Simulation summary

Within r2SCAN+SOC, Lu2CAt2 (P-3m1) (remark: doubtful: it includes the strain energy of another functional's geometry) is found to have a formation energy of -0.89 eV/atom.
Ta6W5Ru (Immm) was studied in r²SCAN, where its formation energy equals -0.19 eV/atom.
ordered Ba0.5Sr0.5Te (R-3m) was studied in r²SCAN, where its formation energy equals -2.08 eV/atom.
Within HSE06, CsRhSe2 (R3m) (remark: doubtful: it includes the strain energy of another functional's geometry) is found to have a formation energy of -0.87 eV/atom.
Within PBEsol, Pd3C (R-3c) is found to have a formation energy of 0.13 eV/atom.
Within HSE06, Ba4Sn2SiGe9 (Cm) (remark: doubtful: it includes the strain energy of another functional's geometry) is found to have a formation energy of -0.29 eV/atom.
Within LDA, Ti2VSn2S10 (C2/m) (remark: doubtful: it includes the strain energy of another functional's geometry) is found to have a formation energy of -0.99 eV/atom.
Within r²SCAN, Ti5Te4 (I4/m) is found to have a formation energy of -0.78 eV/atom.
Within LDA, Zr4Zn2ON (Amm2) (remark: doubtful: it includes the strain energy of another functional's geometry) is found to have a formation energy of -1.45 eV/atom.
RuB (I4_1md) was studied in HSE06 (remark: doubtful: it includes the strain energy of another functional's geometry), where its formation energy equals -0.37 eV/atom.
BaAuO2 (R-3m) was studied in r2SCAN+D4 (remark: doubtful: it includes the strain energy of another functional's geometry), where its formation energy equals -1.53 eV/atom.
Hf5Ti3C8 (C2/m) was studied in MS-PBEl (remark: doubtful: it includes the strain energy of another functional's geometry), where its formation energy equals -0.43 eV/atom.